Computed values

compound & functional & Si-O bond energy [eV] & reaction energy with an F atom [eV] & reaction energy with a CF radical [eV] \\
\hline
gas-phase H$_2$FSi–OSiH$_3$ & CCSD(T) at the basis limit & 6.070 & -0.880 & -1.756 \\
gas-phase (HO)$_3$Si–OH & CCSD(T) at the basis limit & 6.005 & -1.186 & -2.212 \\
gas-phase F$_3$Si–OCH$_3$ & CCSD(T) at the basis limit & 5.572 & -1.609 & -3.249 \\